At the r2SCAN level, SrCo2Ga2 in I4/mmm shows a calculated density of 6.403 g/cm3, a mean nearest-neighbour distance of 2.526 Å, a lattice parameter a of 4.170 Å, a unit-cell edge length c of 10.29 Å and a ⟨d⟩ from the Ga site to its 4 NNs of 2.330 Å.
According to r2SCAN, Ca₂Si₃ in Immm has a cell volume per atom of 20.9 Å³/atom.
At the r2SCAN+rVV10 level, IrCoCuAl in F-43m shows a total magnetic moment per atom of 0.36 μ_B/atom.
At the OFR2 level, Ti4CdC2P in P-6m2 shows a cell volume per atom of 13.6 Å³/atom.